Computed values

1. BaS3Sr2 (No. 71): PET-OMAD-S (machine-learned potential) Hill shear modulus 17.38 GPa, Young's modulus (Voigt–Reuss–Hill average) 45.58 GPa, polycrystalline Poisson's ratio ν (Hill average) 0.311, aggregate compressional wave velocity V_P 4.088 km/s, aggregate shear-wave velocity V_S 2.139 km/s, θ_D from the mean sound velocity 229.8 K
2. half-Heusler GeNiZr (No. 216): PET-OMat-S (machine-learned potential) B_0 139 GPa
3. O5TeTi3 (No. 157): SevenNet-0+D3(BJ) (machine-learned potential) c44 1.32 GPa, polycrystalline Poisson's ratio ν (Hill average) 0.327
4. Ag3K3P2 (No. 166): MACE-MPA-0 (machine-learned potential) (remark: without LO-TO splitting) highest Γ-point phonon frequency 297 cm-1